## Sn₂GeSeTe₂ (space group #156), neutral Sn-on-Se antisite defect (Sn_{Se}), supercell size: 24 atoms, reference: pure elements
PBEsol results
remark: doubtful
formation energy: 1.4 eV

## OsSe2 (space group Pa-3), neutral Os-on-Se antisite, 24-atom cell, Os-rich
PBEsol results
formation energy: 3.4 eV

## ZrTaN₂ (zirconium tantalum nitride) (space group #187), neutral C interstitial (Cᵢ), supercell size: 36 atoms, reference: pure elements
revPBE results
remark: doubtful: it includes the strain energy of another functional's geometry
formation energy: 5.6 eV

## TaSbO₅ (space group #6), neutral H interstitial (Hᵢ), supercell size: 28 atoms, reference: pure elements
revPBE results
remark: doubtful: it includes the strain energy of another functional's geometry
formation energy: 2.3 eV

## Ti2CuAl (space group P4/mmm), neutral Cu vacancy, 32-atom cell, from the pure elements
r2SCAN results
remark: doubtful: it includes the strain energy of another functional's geometry
formation energy: 1.7 eV

## Ta4NbN5 (space group P-6m2), neutral N vacancy (site 3 of 3), 40-atom cell, from the pure elements
r²SCAN+SOC results
remark: doubtful: it includes the strain energy of another functional's geometry
formation energy: 5.2 eV

## NaInSe₂ (sodium indium selenide) (space group #166), neutral Na-on-In antisite defect (Na_{In}), supercell size: 28 atoms, reference: pure elements
PBE results
remark: doubtful: it includes the strain energy of another functional's geometry
formation energy: 1.3 eV

## Na2NiAlF7 (space group Imma), neutral Ni vacancy, 44-atom cell, from the pure elements
PBEsol results
remark: doubtful
formation energy: 3.0 eV